[HISS] W on Ga's site near the interface of amorphous Al2O3 on amorphous InGaZnO4, 0.5 Å into the amorphous InGaZnO4 from interface 1 (remark: one site in one model; shallow levels aren't counted; includes a wider rearrangement of the stack): q for E_VBM ≤ EF ≤ E_CBM in a-InGaZnO4 = 3 e
[DFT-HSE06] H-decorated O vacancy near the interface of amorphous SiO2 on amorphous InGaZnO4, in the amorphous InGaZnO4, 0.7 Å away from interface 2 (remark: one site in one model; shallow levels aren't counted; the passivant doesn't stay bonded at the defect; includes a wider rearrangement of the stack; its depth differs with its charge): q for E_VBM ≤ EF ≤ E_CBM in a-InGaZnO4 = 3 e
[HISS] F-decorated O vacancy near the interface of amorphous HfO2 on amorphous InGaZnO4, in the amorphous HfO2, 1.9 Å away from interface 1 (remark: one site in one model; shallow levels aren't counted): q for E_VBM ≤ EF ≤ E_CBM in a-InGaZnO4 = 1 e